DFT results

CsRbPdCl₄ (Pmmm, orthorhombic) was studied in r2SCAN+rVV10, where its Rb NQCC (absolute value) equals 6.86 MHz, its highest NQR transition frequency for Rb equals 3.80 MHz, its zz component of the Cl electric-field-gradient tensor in its principal axis system equals 17.9 ×10²¹ V/m², its (V_xx − V_yy)/V_zz at the Cl site equals 0.16, its Cl NQCC (absolute value) equals 35.3 MHz and its highest NQR transition frequency for Cl equals 17.7 MHz.
Within r²SCAN, Ti₂NiGa (P4/mmm, tetragonal) is found to have a Ni NQCC (absolute value) of 17.2 MHz, a highest NQR transition frequency for Ni of 8.59 MHz, a zz component of the Ga electric-field-gradient tensor in its principal axis system of -8.53 ×10²¹ V/m², a (V_xx − V_yy)/V_zz at the Ga site of 0.00, a Ga NQCC (absolute value) of 35.3 MHz and a highest NQR transition frequency for Ga of 17.6 MHz.
Within r²SCAN, CaLaAg (I4mm) is found to have a La NQCC (absolute value) of 27.8 MHz, a highest NQR transition frequency for La of 5.96 MHz, a zz component of the Ag electric-field-gradient tensor in its principal axis system of 1.34 ×10²¹ V/m² and a (V_xx − V_yy)/V_zz at the Ag site of 0.00.
Within r2SCAN+U, MgCoP₄O₁₂ (C2/c, monoclinic) is found to have a Co NQCC (absolute value) of 91.7 MHz and a highest NQR transition frequency for Co of 18.1 MHz.